Simulation summary

With PET-MAD-S 1.6 (machine-learned potential), we obtain for Bi2 Ga2 In1 P1 (space group P3m1) an enthalpy of formation of -0.05 eV/atom. With DFT-LDA, we obtain for Cl6 Rb2 Se1 (space group Fm3̄m) (on the lattice of Rb2SnCl6) a theoretical minimum vertical band gap of 2.672 eV.